Computed values

Ti on the Al site at the metastable symmetric Σ5 [001] tilt boundary with (310) boundary plane in θ-CuAl2 (substitutional at the most open Al site, one solute per 0.91 nm²) was studied in DFT-r2SCAN (remark: not checked against measurements), where its segregation energy from a substitutional site in bulk CuAl2 (negative if bound) equals -0.07 eV.